Simulation summary

An In atom (bonded to 5 O; 3.17 Å from the defect) at interstitial H (charge -1; as H on metal; nearest metals Zn at 1.6 Å, Ga at 2.0 Å, Zn at 3.0 Å, Zn at 3.1 Å and In at 3.2 Å) in reduced-density amorphous InGaZnO4 (ρ = 5.53 g cm⁻³) was studied in r2SCAN (remark: not checked against measurements; a learned potential made the glass; usually not the lowest form at this charge; without the cell's charged background, about 0.2 eV higher per unit of positive charge; with the core hole its sign may differ), where its In 1s binding energy shift in the initial-state approximation, relative to the In mean in the pristine film equals -0.25 eV and its In 1s binding energy shift without final-state effects, relative to the same atom in the absence of the defect equals -0.11 eV.
Within PBEsol on r2SCAN+rVV10 geometries, a free-standing (100) slab of tetragonal (P42/nmc) HfO2 with 8 cation layers (Miller indices referred to a 3.6 × 3.6 × 5.2 Å cell, 3 HCl adsorbed per 37 Å² surface cell on each side) (remark: not checked against measurements; rough, as the bare film leaves this phase) is found to have a ΔE_ads per HCl vs. the bare slab (exothermic if negative) of -1.266 eV.
Within RPBE, diffusion of gold-site silver via gold vacancies in cubic Au [Fm-3m] (path: the lowest for long-range travel) (remark: a rival form or path lies close; the same calculation in PBEsol missed its lab check) is found to have a ΔP_min, lowest principal value of the transition-state elastic dipole tensor less the orientational average of the ground-state one (P > 0 for expansion) of 0.5 eV, an intermediate principal value of the saddle-point elastic dipole tensor relative to the orientation-averaged ground state (positive = expansive) of 1.9 eV and a largest principal value of the saddle-point elastic dipole tensor relative to the orientationally averaged ground-state dipole tensor (positive for lattice expansion) of 5.2 eV.
Within B2GP-PLYP-D3(BJ)//ωB97X-D3(BJ), dissociative electron attachment to gas-phase IrHF3 yielding F⁻ and IrHF2 (remark: not checked against measurements) is found to have a 0 K thermochemical limit for the reaction of -0.58 eV.
tetragonal (P42/nmc) ZrO2 with Y on 12.5% of the cation sites, Ce on 6.25% of the cation sites and compensating vacancies on 3.12% of the O sites (stress-free, one quasi-random Zr26Y4Ce2O62 cell) was studied in r2SCAN+rVV10 (remark: this method missed its lab check; the polar phase is strongly distorted), where its energy above the polar orthorhombic phase (Pca2_1) equals -35.6 meV per formula unit.
a 2-atom tungsten cluster on the α-cristobalite SiO2(101) surface functionalized with 4.9 NH2 groups per nm² (no chemical reaction with the support) was studied in rev-vdW-DF2 (remark: the same calculation in r2SCAN+rVV10 missed its lab check; rests on an intact structure that is metastable against reacting with the surface; the surface is metastable, as it has a lower form; the flat form isn't level), where its energy of the heaped or upright form less the flat-lying form equals -0.01 eV.
Within DLPNO-CCSD(T)/CBS//B3LYP-D4 plus ωB97M-V/SMD solvation, the aqueous cleavage of the Si-N bond of Si(NHSiH3)2F-NHSiH3 (a cluster model of silicon nitride) by F⁻ (3 further explicit waters, etchant at 1 mol/L, associative path) (remark: this method missed its lab check) is found to have a free energy of the pre-reaction complex with respect to the isolated reactants at 25 °C of 27.4 kJ mol⁻¹, a Gibbs free energy of the first transition state (Si-O bond formation and H transfer) relative to the separated reactants at 25 °C of 72.9 kJ mol⁻¹, a Gibbs free energy of the first intermediate (adduct) relative to the separated reactants at 25 °C of 47.3 kJ mol⁻¹, a Gibbs free energy of TS2 (2 H transfers) relative to the separated reactants at 25 °C of 84.3 kJ mol⁻¹, a ΔG of the second intermediate vs. separated reactants (adduct, 25 °C) of 38.0 kJ mol⁻¹ and a ΔG(isolated reactants → TS3) at 25 °C with the Si-F bond forming in TS3 of 89.1 kJ mol⁻¹.
Pt on Ge's site in GeSi3 [P-4m2] (an ordered alloy) was studied in r2SCAN with HSE06 band edges (remark: spin-orbit coupling matters here, and is left out; less sure for a partly filled d or f shell; this method missed its lab check), where its trap level Et − Ev (+1/0) equals 0.25 eV and its trap depth Ec − Et (+1/0) equals 0.67 eV.
Within PBEsol, the band of the Ge-H stretch of GeH bonded to three Si (one mode per cell) at the reacting site before the step H* + H* → H2(g) (at the two atoms of one dimer (Si-H and Ge-H)) on otherwise adsorbate-free Si(001)(2×1) (cell covering 2.4 square nanometres) (remark: not checked against measurements) is found to have an IIR per cell (E ⊥ surface) of 17 km/mol.
Within DD-RSH-CAM, an yttrium-for-germanium substitution in zinc-blende GeSi [F-43m] is found to have a nearest-neighbour Y–Si distance, charge state +1 of 2.71 angstrom, a displacement of Y from the lattice site in charge state +1 of 1.16 angstrom, a nearest-neighbour Y–Si distance, charge state 0 of 2.71 angstrom, a displacement of Y from the lattice site in charge state 0 of 1.12 angstrom, a nearest-neighbour Y–Si distance, charge state -1 of 2.73 angstrom and a displacement of Y from the lattice site in charge state -1 of 1.10 angstrom.
Within rev-vdW-DF2, H scission step AlH2(N(CH3)2)* → AlH(N(CH3)2)* + H* on the Al/Rh termination of RhAl(110) (remark: this method puts whole depositions too far uphill) is found to have a reaction energy at infinite separation of the adsorbed species of -0.12 eV.
Within CCSD(T) with measured sublimation enthalpies, the overall reaction IrH(PF3)4(g) + (1/4)CH3CH2I(g) → Ir(s) + 4PF3(g) + (1/2)CH4(g) + (1/4)HI(g) is found to have a ΔH_rxn(298 K) of 2.28 eV.